According to r2SCAN-D4//PBE0-D3(BJ), the gas-phase reaction MoCl5(SMe) → MoCl5 + SMe (remark: not checked against measurements; the program warned about an electronic state) has a bond strength as the dissociation enthalpy at T = 298 K of 103.1 kJ mol⁻¹. According to a collision-limit estimate on ωB97M-V//PBE0-D3(BJ), the gas-phase reaction Y(OiPr)3 → Y(OiPr)2 + OiPr (remark: not checked against measurements) has a log10 of the upper limit to the high-pressure-limit rate constant (s⁻¹) at 200 °C of -33.1, a log10 of the upper limit to the high-pressure-limit rate constant (s⁻¹) at 300 °C of -24.1 and a log10 of the upper limit to the high-pressure-limit rate constant (s⁻¹) at 400 °C of -17.7.